Simulation summary

- tetragonal IrCoCuAl3 (P4mm), aluminum-site cadmium (next to 4 Cu and 4 Ir), 1-in-12 replacement: PBEsol density of states within about 0.4 eV of the Fermi level 0.306 states/eV per atom, spin polarisation near the Fermi level 1.63 %, net spin moment of the cell 1.327 μB, largest spin moment on one atom 0.385 μB
- tetragonal LaAuSb2 (P4/nmm), lanthanum-site yttrium, 25% Y substitution: PBEsol density of states within about 0.4 eV of the Fermi level 0.288 states/eV per atom
- hexagonal close-packed rhenium: PBE density of states within about 0.4 eV of the Fermi level 0.826 states/eV per atom
- CuPt-ordered Ga2AsSb (R3m), neutral H interstitial, 28-atom cell: PBE density of states within about 0.4 eV of the Fermi level 0.114 states/eV per atom
- tetragonal ThOs2Si2 (I4/mmm), osmium-site gold, 1-in-10 replacement: r2SCAN density of states within about 0.4 eV of the Fermi level 0.388 states/eV per atom
- tetragonal Ag6InSn (P4/mmm), tin-site antimony, doped at 1 in 4, biaxially strained by +3% in the (001) plane: PBEsol (remark: doubtful) density of states within about 0.4 eV of the Fermi level 0.261 states/eV per atom
- SnSi2CGe2 (P1), Ga substituting for Sn (next to 2 C and 2 Ge), 1 in 6: LDA density of states within about 0.4 eV of the Fermi level 0.132 states/eV per atom
- hexagonal TaVWN3 (P-6), tantalum-site niobium, 16.7% Nb substitution: revTPSS density of states within about 0.4 eV of the Fermi level 0.561 states/eV per atom
- CaF2-type platinum dialuminide: LAK density of states within about 0.4 eV of the Fermi level 0.372 states/eV per atom
- HfTiSi2 (Pmc21), V substituting for Ti, 1 in 8: AM05 density of states within about 0.4 eV of the Fermi level 0.392 states/eV per atom
- hexagonal ZrWN2 (P-6m2), nitrogen-site arsenic (next to 3 W and 2 Zr), 1-in-16 replacement: PBEsol density of states within about 0.4 eV of the Fermi level 0.445 states/eV per atom
- NbWSe4 (P-6m2), Cr substituting for Nb, 1 in 4: LDA density of states within about 0.4 eV of the Fermi level 0.336 states/eV per atom, spin polarisation near the Fermi level -24.52 %, net spin moment of the cell 2.036 μB, largest spin moment on one atom 1.661 μB